CHCCCHCHO on Ir(100)
functional: RPBE//rev-vdW-DF2
remark: the same calculation in rev-vdW-DF2 missed its lab check
formation energy (against CH4(g), H2O(g) and H2(g)): 7.20 eV